## gaseous Mg(EtCp)F, name: (ethylcyclopentadienyl)fluoromagnesium
PBE0-D3(BJ)//ωB97X-D3(BJ) results
remark: not checked against measurements
VIE: 8.68 eV
adiabatic IE: 8.31 eV
adiabatic electron affinity Eea: 0.26 eV
vertical detachment energy (VDE) of the anion: 1.02 eV

## gaseous Fe(CO)4(N2), name: tetracarbonyl(dinitrogen)iron
r2SCAN-D4//ωB97X-D3(BJ) results
remark: not checked against measurements; the double hybrid and the other functionals disagree
VIE: 8.46 eV
adiabatic IE: 7.87 eV
E(neutral) − E(anion) with both at the neutral equilibrium geometry: 0.61 eV
adiabatic electron affinity (AEA) with the anion as a loose complex of fragments: 1.94 eV

## gaseous AsH2(NiPr2), name: (diisopropylamino)arsine
CCSD(T)//ωB97X-D3(BJ) results
remark: not checked against measurements
VIE: 7.95 eV

## gaseous Pd(OH)(Me-amd), name: (N,N'-dimethylacetamidinato)(hydroxo)palladium
r2SCAN-D4//ωB97X-D3(BJ) results
remark: not checked against measurements
VIE: 7.60 eV
adiabatic IE: 7.27 eV
E(neutral) − E(anion) with both at the neutral equilibrium geometry: 0.57 eV
adiabatic electron affinity Eea: 1.18 eV
vertical detachment energy (VDE) of the anion: 2.06 eV

## gaseous YH(OiPr)2, name: hydridodiisopropoxoyttrium
ωB97M-V//ωB97X-D3(BJ) results
remark: not checked against measurements
VIE: 8.90 eV
AIE (cation rearranges): 7.17 eV
E(neutral) − E(anion) with both at the neutral equilibrium geometry: 0.18 eV
adiabatic electron affinity Eea: 0.46 eV
vertical detachment energy (VDE) of the anion: 0.63 eV

## gaseous S(OEt)2, name: diethoxosulfur
CCSD(T)//ωB97X-D3(BJ) results
remark: not checked against measurements
VIE: 8.54 eV
adiabatic IE: 7.96 eV
adiabatic electron affinity Eea: 0.09 eV

## gaseous Cu(nacnac)(CNMe), name: (N,N'-dimethyl-2,4-pentanediiminato)(methyl isocyanide)copper
B2GP-PLYP-D3(BJ)//ωB97X-D3(BJ) results
remark: not checked against measurements; spin-contaminated
VIE: 6.37 eV
adiabatic IE: 6.29 eV

## gaseous Zr(tBu)(OMe)3, name: (tert-butyl)trimethoxozirconium
PBE0-D3(BJ)//ωB97X-D3(BJ) results
remark: not checked against measurements
VIE: 7.45 eV
adiabatic IE: 6.68 eV